Computed values

Compound  Space group  Theory  Calculated minimum direct energy gap [eV]
iron oxyfluoride  P41212, No. 92  HSE06 hybrid DFT  3.60